Relaxed structures from a DFT study of OH on S's site in free-standing monolayer MoSSe (Janus 2H)

They can include metastable forms and reference structures, such as a clean host or a free molecule. Learned potentials proposed many of the starting structures, and made any amorphous part.

A slab (HMo36OS35Se36, net moment 1 μB), relaxed in rev-vdW-DF2:
109
Lattice="19.416 0 0 -9.708 16.8147 0 0 0 19" pbc="T T F"
Se 0 1.872 7.579
Se 3.244 1.88 7.616
Se 6.474 1.873 7.646
Se 9.708 1.871 7.649
Se 12.942 1.873 7.646
Se 16.171 1.88 7.616
Se -1.632 4.671 7.619
Se 1.632 4.671 7.619
Se 4.861 4.674 7.646
Se 14.555 4.675 7.645
Se -3.241 7.47 7.647
Se 0 7.474 7.635
Se 3.241 7.47 7.647
Se -1.62 10.276 7.644
Se 1.62 10.276 7.644
Se -6.475 13.076 7.646
Se -3.237 13.077 7.643
Se 0 13.078 7.644
Se 3.237 13.077 7.643
Se 6.475 13.076 7.646
Se 9.708 13.072 7.647
Se -8.096 15.869 7.616
Se -4.852 15.88 7.635
Se -1.617 15.882 7.643
Se 1.617 15.882 7.643
Se 4.852 15.88 7.635
Se 8.096 15.869 7.616
Se 8.092 4.673 7.652
Se 11.324 4.673 7.652
Se 6.475 7.474 7.653
Se 9.708 7.474 7.656
Se 12.941 7.474 7.653
Se -4.857 10.274 7.65
Se 4.857 10.274 7.65
Se 8.091 10.274 7.653
Se 11.325 10.274 7.653
Mo 3.22 0.008 9.325
Mo 6.469 0.001 9.347
Mo 12.947 0.001 9.347
Mo 16.196 0.008 9.325
Mo 1.628 2.801 9.3
Mo 4.846 2.802 9.348
Mo 14.57 2.802 9.348
Mo 17.788 2.801 9.3
Mo 0 5.588 9.325
Mo 3.234 5.593 9.35
Mo 16.182 5.593 9.35
Mo -1.614 8.404 9.347
Mo 1.614 8.405 9.347
Mo 0 11.207 9.349
Mo -8.095 14.023 9.349
Mo -4.855 14.017 9.347
Mo -1.62 14.014 9.349
Mo 1.62 14.014 9.349
Mo 4.855 14.017 9.347
Mo 8.095 14.023 9.349
Mo -9.707 16.811 9.298
Mo 9.708 0 9.351
Mo 8.09 2.805 9.357
Mo 11.325 2.805 9.357
Mo 6.473 5.604 9.358
Mo 9.708 5.605 9.361
Mo 12.943 5.604 9.358
Mo 4.856 8.406 9.357
Mo 8.09 8.409 9.362
Mo 11.326 8.409 9.362
Mo 14.56 8.406 9.356
Mo -3.236 11.21 9.352
Mo 3.236 11.21 9.352
Mo 6.475 11.21 9.357
Mo 9.708 11.21 9.359
Mo 12.941 11.21 9.357
O -0.001 1.866 10.443
S 3.204 1.869 10.862
S 6.465 1.867 10.881
S 9.708 1.866 10.887
S 12.951 1.867 10.881
S 16.212 1.869 10.862
S -1.603 4.638 10.858
S 1.603 4.638 10.858
S 4.85 4.665 10.884
S 8.089 4.67 10.892
S 11.327 4.67 10.892
S 14.566 4.665 10.884
S -3.231 7.466 10.88
S 0 7.453 10.87
S 3.231 7.466 10.881
S 6.47 7.472 10.892
S 9.708 7.474 10.895
S 12.946 7.472 10.892
S -4.853 10.276 10.887
S -1.617 10.272 10.882
S 1.617 10.272 10.882
S 4.853 10.276 10.887
S 8.09 10.279 10.893
S 11.326 10.279 10.893
S -6.475 13.087 10.881
S -3.239 13.081 10.882
S 0 13.078 10.88
S 3.239 13.081 10.882
S 6.475 13.087 10.881
S 9.708 13.086 10.884
S -8.11 15.913 10.861
S -4.871 15.891 10.869
S -1.622 15.882 10.881
S 1.622 15.882 10.881
S 4.871 15.891 10.869
S 8.11 15.913 10.861
H -0.002 1.863 11.421

A slab (HMo36OS35Se36, charge -1, net moment 2 μB), relaxed in rev-vdW-DF2:
109
Lattice="19.416 0 0 -9.708 16.8147 0 0 0 19" pbc="T T F"
Se -0.002 1.868 7.591
Se 3.246 1.876 7.625
Se 16.169 1.876 7.625
Se -1.63 4.677 7.625
Se 1.63 4.675 7.625
Se 0 7.477 7.646
Se -8.091 15.867 7.624
Se -4.85 15.879 7.646
Se 4.851 15.879 7.646
Se 8.092 15.868 7.625
Se 6.473 1.872 7.659
Se 9.708 1.87 7.662
Se 12.943 1.872 7.659
Se 4.86 4.674 7.656
Se 8.091 4.673 7.665
Se 11.325 4.673 7.665
Se 14.556 4.674 7.657
Se -3.24 7.472 7.659
Se 3.24 7.471 7.659
Se 6.474 7.473 7.665
Se 9.708 7.473 7.668
Se 12.942 7.473 7.665
Se -4.856 10.275 7.662
Se -1.62 10.278 7.653
Se 1.62 10.278 7.653
Se 4.856 10.275 7.662
Se 8.091 10.273 7.665
Se 11.325 10.273 7.665
Se -6.475 13.075 7.659
Se -3.235 13.076 7.653
Se 0 13.078 7.654
Se 3.235 13.076 7.653
Se 6.476 13.076 7.659
Se 9.708 13.071 7.657
Se -1.615 15.881 7.653
Se 1.615 15.881 7.653
Mo 3.224 0.006 9.334
Mo 16.191 0.007 9.335
Mo 1.639 2.814 9.308
Mo 17.775 2.817 9.309
Mo -0.001 5.592 9.335
Mo 9.71 16.79 9.308
Mo 4.841 2.803 9.359
Mo 8.092 2.806 9.368
Mo 11.324 2.806 9.368
Mo 14.575 2.804 9.359
Mo -3.23 5.594 9.359
Mo 3.231 5.593 9.359
Mo 6.471 5.605 9.368
Mo 9.708 5.602 9.373
Mo 12.944 5.605 9.368
Mo -1.611 8.41 9.357
Mo 1.611 8.41 9.357
Mo 4.858 8.407 9.367
Mo 8.087 8.409 9.373
Mo 11.329 8.409 9.373
Mo 14.558 8.408 9.368
Mo -3.234 11.211 9.362
Mo 0 11.207 9.359
Mo 3.234 11.211 9.362
Mo 6.474 11.206 9.368
Mo 9.708 11.21 9.368
Mo 12.942 11.206 9.368
Mo -8.097 14.023 9.359
Mo -4.848 14.017 9.357
Mo -1.621 14.014 9.359
Mo 1.621 14.014 9.359
Mo 4.848 14.017 9.357
Mo 8.098 14.023 9.359
Mo -3.237 16.808 9.357
Mo 0 16.813 9.362
Mo 3.237 16.808 9.357
O 0 1.868 10.432
S 3.204 1.867 10.871
S 6.463 1.864 10.888
S 9.708 1.865 10.896
S 12.952 1.864 10.888
S 16.212 1.867 10.871
S -1.601 4.645 10.871
S 1.601 4.643 10.87
S 4.847 4.666 10.891
S 8.087 4.669 10.902
S 11.329 4.669 10.902
S 14.569 4.667 10.891
S -3.228 7.468 10.888
S 0 7.457 10.877
S 3.228 7.467 10.887
S 6.469 7.472 10.902
S 9.708 7.473 10.903
S 12.947 7.472 10.902
S -4.851 10.278 10.896
S -1.616 10.274 10.891
S 1.616 10.274 10.891
S 4.851 10.277 10.896
S 8.09 10.279 10.902
S 11.326 10.279 10.902
S -6.473 13.087 10.888
S -3.236 13.081 10.891
S 0 13.078 10.888
S 3.236 13.08 10.891
S 6.473 13.088 10.888
S 9.708 13.087 10.891
S -8.104 15.908 10.871
S -4.868 15.889 10.877
S -1.62 15.88 10.891
S 1.62 15.88 10.891
S 4.868 15.889 10.877
S 8.106 15.909 10.87
H 0.002 1.868 11.409
